Calculated properties

compound  space group  system  theory  remark  result
eta-Hf3N2  R-3m  (11-20) surface, 6.4 Å film  PBEsol  -  mean density of states in a window of roughly ±0.2 eV centred on EF 0.696 states/eV per atom
rutile-type ruthenium dioxide (100) surface  -  4.5 Å thick film  vdW-DF-C09  -  mean density of states in a window of roughly ±0.2 eV centred on EF 0.945 states/eV per atom
trigonal HfSTe  P3m1, trigonal  2D form, thickness of 3 layers  rSCAN  -  mean density of states in a window of roughly ±0.2 eV centred on EF 0.154 states/eV per atom
tetragonal WCrN₂  I4mm, tetragonal  -  PBE  -  mean density of states in a window of roughly ±0.2 eV centred on EF 0.594 states/eV per atom; mean carrier speed at the Fermi energy 3.495 10⁵ m/s
Zr2Ni2In  P4/mbm  (100) surface, 10.8 Å film  PBE  -  mean density of states in a window of roughly ±0.2 eV centred on EF 0.929 states/eV per atom
fluorite-type CoSi2  Fm-3m  -  PBEsol  -  mean density of states in a window of roughly ±0.2 eV centred on EF 0.337 states/eV per atom; mean carrier speed at the Fermi energy 7.629 10⁵ m/s
cubic OsRhAl₂ (110) surface  Fm3̄m, cubic  16.9 Å thick film  PBEsol  doubtful  mean density of states in a window of roughly ±0.2 eV centred on EF 0.469 states/eV per atom
orthorhombic Ni₂GeSi (110) surface  Pmm2, orthorhombic  9.1 Å thick film  PW91  -  mean density of states in a window of roughly ±0.2 eV centred on EF 0.286 states/eV per atom
rhombohedral In₂Al₅ (112̄0) surface  R3̄m, rhombohedral  7.7 Å thick film  PBE  doubtful  mean density of states in a window of roughly ±0.2 eV centred on EF 0.399 states/eV per atom
monoclinic PtCu₃ (100) surface  P2/m, monoclinic  12.6 Å thick film  rev-vdW-DF2  -  mean density of states in a window of roughly ±0.2 eV centred on EF 0.436 states/eV per atom
trigonal TiWC (112̄0) surface  P3m1, trigonal  6.0 Å thick film  PBE  -  mean density of states in a window of roughly ±0.2 eV centred on EF 0.895 states/eV per atom
NiPtGeSi  Pmn21  (100) surface, 3.6 Å film  PBEsol  -  mean density of states in a window of roughly ±0.2 eV centred on EF 0.603 states/eV per atom
orthorhombic WTiO₄ (100) surface  Imm2, orthorhombic  4.0 Å thick film  r2SCAN  doubtful  mean density of states in a window of roughly ±0.2 eV centred on EF 0.133 states/eV per atom; electron spin polarization in an energy window around EF 94.94 %
Mn3Ge  Pm-3m  (111) surface, 6.2 Å film  WC  -  mean density of states in a window of roughly ±0.2 eV centred on EF 1.408 states/eV per atom; electron spin polarization in an energy window around EF -4.33 %; maximum local spin moment 2.008 Bohr magnetons
Fe3Ga  -  (111) film, about 8 Å thick, with Mn for the outermost Fe  LDA  -  mean density of states in a window of roughly ±0.2 eV centred on EF 1.284 states/eV per atom; electron spin polarization in an energy window around EF -33.25 %; maximum local spin moment 3.218 Bohr magnetons
tetragonal WMoGe₂Si₂  P4mm, tetragonal  -  r2SCAN  -  mean density of states in a window of roughly ±0.2 eV centred on EF 0.106 states/eV per atom
tetragonal TiTaRu₂  P4/mmm, tetragonal  -  LDA  -  mean density of states in a window of roughly ±0.2 eV centred on EF 0.845 states/eV per atom; mean carrier speed at the Fermi energy 2.951 10⁵ m/s
orthorhombic PdPt₅Ge₃ (010) surface  Amm2, orthorhombic  11.8 Å thick film  LDA  -  mean density of states in a window of roughly ±0.2 eV centred on EF 0.306 states/eV per atom
orthorhombic ZrTiSi₄ (110) surface  F222, orthorhombic  6.4 Å thick film  PBE  -  mean density of states in a window of roughly ±0.2 eV centred on EF 0.530 states/eV per atom
Ni₂Ag₃  -  film, in (100) orientation,, thickness: approx. 8 Å  PBEsol  doubtful  mean density of states in a window of roughly ±0.2 eV centred on EF 0.901 states/eV per atom; electron spin polarization in an energy window around EF -29.69 %
VNbN2  P3m1  (11-20) surface, 4.7 Å film  PBE  -  mean density of states in a window of roughly ±0.2 eV centred on EF 0.515 states/eV per atom
B20 RhSn (001) surface  -  10.2 Å thick film  optB88-vdW  -  mean density of states in a window of roughly ±0.2 eV centred on EF 0.526 states/eV per atom
RhCo  R-3m  -  LDA (VWN)  -  mean density of states in a window of roughly ±0.2 eV centred on EF 1.595 states/eV per atom; mean carrier speed at the Fermi energy 3.435 10⁵ m/s; electron spin polarization in an energy window around EF -20.06 %; maximum local spin moment 1.791 Bohr magnetons
orthorhombic WGeSi (010) surface  Cmmm, orthorhombic  16.2 Å thick film  r2SCAN  -  mean density of states in a window of roughly ±0.2 eV centred on EF 0.323 states/eV per atom
Fe4Ni  Fmmm  (010) surface, 8.0 Å film  PBE  -  mean density of states in a window of roughly ±0.2 eV centred on EF 0.949 states/eV per atom; electron spin polarization in an energy window around EF -54.80 %; maximum local spin moment 2.833 Bohr magnetons
palladium (Pd)  -  film, in (001) orientation,, ~10 Å thick, outermost Pd replaced by Au  WC  -  mean density of states in a window of roughly ±0.2 eV centred on EF 1.289 states/eV per atom
cobalt (Co)  -  film, in (0001) orientation,, thickness: approx. 10 Å  PBE  -  mean density of states in a window of roughly ±0.2 eV centred on EF 0.952 states/eV per atom; electron spin polarization in an energy window around EF -67.91 %; maximum local spin moment 1.669 Bohr magnetons
tetragonal TiVO₄ (100) surface  I4̄m2, tetragonal  3.7 Å thick film  PBE  -  mean density of states in a window of roughly ±0.2 eV centred on EF 0.533 states/eV per atom; electron spin polarization in an energy window around EF 74.87 %; maximum local spin moment 0.578 Bohr magnetons
monoclinic W₃Mo₂ (110) surface  C2/m, monoclinic  4.2 Å thick film  PBEsol  -  mean density of states in a window of roughly ±0.2 eV centred on EF 1.000 states/eV per atom
W4Cr  R-3m  -  PBE  -  mean density of states in a window of roughly ±0.2 eV centred on EF 0.547 states/eV per atom
ZrTiNbN3  Imm2  (010) surface, 4.4 Å film  PBEsol  -  mean density of states in a window of roughly ±0.2 eV centred on EF 0.528 states/eV per atom
orthorhombic ZrMoP₂ (010) surface  Imm2, orthorhombic  6.8 Å thick film  WC  -  mean density of states in a window of roughly ±0.2 eV centred on EF 0.676 states/eV per atom